* Hf8Ir2AgAu (I4/mmm): HSEsol density of states within about 0.4 eV of the Fermi energy 0.405 states/eV per atom, mixing enthalpy with respect to P4/mmm Hf$_{4}$IrAu and P4/mmm Hf$_{4}$IrAg -1.713 meV per atom